Simulation summary

gaseous TeMe(NCO), name: (isocyanato)(methyl)tellurium by r²SCAN-D4//ωB97X-D3(BJ) (remark: not checked against measurements) => IP_vert 8.09 eV, AIE 8.02 eV, electron affinity at the fixed neutral geometry 0.36 eV, adiabatic electron affinity EA_ad 1.49 eV, vertical detachment energy of the anion 2.61 eV
S-covered NiAl(110) at a coverage of 17.3 S atoms/nm², starting from the clean surface, reaction 1/2 S2(g) → S(surface), 0.92 nm² surface cell by RPBE//r²SCAN+rVV10 (remark: r2SCAN+rVV10 missed its lab check; a rebuilt layer, which a real surface needn't reach; r2SCAN+rVV10's magnetism here may be an artefact) => mean energy of reaction for building up this coverage from zero -1.38 eV, average reaction energy from 13.0 per nm² to this coverage -1.26 eV
zirconium (Zr) (space group #194), O hopping between interstitial positions, rate-limiting transition state for 3D diffusion, O adjacent to 3 Zr by r2SCAN => O Bader charge -1.42 e, O Bader volume 11.7 Å³
the aqueous cleavage of the Si-N bond of Si(OH)-NH at a corner of the cage Si4(NH)6, whose other corners bear H (a cluster model of silicon nitride) by HF2⁻, 3 further explicit waters, etchant at 1 mol/L, an alternative to the lowest path found, associative path by PBE0-D3(BJ)/SMD//B3LYP-D4 (remark: this method missed its lab check; ωB97M-V's Si-N barriers are far below those from measured etch rates) => ΔG‡ at 25 °C (maximum rise in G from the reactants or any prior minimum) 38.8 kJ/mol
model SiOCH: methylated a-SiO2, 2.8 Si-CH3 nm⁻², 1.4 OH nm⁻², reaction O-H* + Hf(MeCp)2Me2 → O-Hf(MeCp)2Me* + CH4 (Hf(MeCp)2Me2 = dimethylbis(methylcyclopentadienyl)hafnium), in-plane cell area 1.45 nm², pressure of the gas 10 Pa by transition-state theory on r²SCAN+rVV10 (remark: this method missed its lab check on sticking probabilities; one patch of a glass that a learned potential made; the slab may have a lower form) => Arrhenius parameter Ea for the rate constant from the adsorbed state at 250 °C 0.36 eV, base-10 logarithm of the Arrhenius A factor for reaction from the adsorbed precursor state in s⁻¹ at 250 °C 11.2, log10 k_fwd (k_fwd in s⁻¹, adsorbed reactant) at 250 °C 7.8, base-10 logarithm of the reverse rate coefficient in s⁻¹ at 250 °C -12.3, log10 of the reaction probability at 250 °C -3.2
InGaZnO4 in the amorphous phase, O atom (of a hydroxyl; neighbours Ga at 1.96 Å (which has 4 O), Zn at 2.03 Å (4 O), Zn at 2.32 Å (4 O); H at 0.974 Å; 0.97 Å from the defect) at an O vacancy holding two H (charge +2; as one H on metal and a hydroxyl; the missing O was bonded to 1 Ga and 3 Zn; nearest metals Zn at 1.8 Å, Zn at 1.9 Å, Zn at 2.7 Å, Ga at 3.1 Å and In at 3.4 Å) by HSE06 on r²SCAN geometries (remark: such values missed their lab check; a learned potential made the glass; the sign means little, as η is near 1) => oxygen-17 quadrupolar coupling C_Q -5.41 MHz, asymmetry ηQ of the quadrupole coupling tensor 0.92
a 5-atom W cluster on bare tetragonal W2N(001), of the β-Mo2N type by PBEsol (remark: the surface is metastable, as it has a lower form; the same calculation in r2SCAN+rVV10 missed its lab check; reactions weren't searched for, so a lower one may exist) => energy of a surface-bond-breaking form relative to the ground-state intact form -2.95 eV
clean Mo(110), HfCl4 adsorbed on a full inhibitor layer of (dimethylamino)trimethylsilane (bound by SiMe3(NMe2) → SiC5H14N* + ½ H2; 2.0 per nm²), less one molecule per cell,, 1.54 nm² supercell by r²SCAN+rVV10 (remark: not checked against measurements) => adsorption energy for molecular (undissociated) adsorption, negative if favourable -3.43 eV
reaction CH3NC(CH3)O* + O* → CH3C(O)NCH2* + OH* on the Rh(111) surface by harmonic transition-state theory on RPBE//rev-vdW-DF2 => 200 °C forward rate constant per site at unit coverages, log10(k/s⁻¹) -3.9, 300 °C forward rate constant per site at unit coverages, log10(k/s⁻¹) -1.1, 400 °C forward rate constant per site at unit coverages, log10(k/s⁻¹) 0.9, log10 of the reverse rate constant in s⁻¹ at 300 °C, per site at unit coverages 2.9
rearranged form of fluorinated monoclinic ZrO2(-111), with F, after adsorbing 3.0 HF per nm², reaction HF(g) → HF(surface, split or whole), 1.33 nm² cell by HSE06//r²SCAN+rVV10 (remark: not checked against measurements; a rebuilt layer, which a real surface needn't reach) => mean energy of reaction for building up this coverage from zero -0.66 eV, average reaction energy from 1.5 per nm² to this coverage -0.66 eV
clean Ru(0001), reaction Hf(NO3)4 → HfN4O12* (with its ring open) at a full inhibitor layer of butanethiol (bound by BuSH → C4H9S* + ½ H2; 5.7 per nm²), less one molecule per cell,, 1.57 nm² supercell by optB88-vdW//r²SCAN+rVV10 (remark: not checked against measurements; from a constrained structure, not a true saddle; the inhibitors move aside, over an unknown barrier; the top may be a constrained point on the way into the layer) => energy of the transition state with respect to the separated reactants -1.24 eV
one additional Li atom in a densified amorphous SiO2 network, +1 charge state, average over supercells by PBEsol on r²SCAN geometries (remark: not checked against measurements; the glass is a bond-switching model) => migration barrier over 10 Å from the lowest-energy site 0.75 eV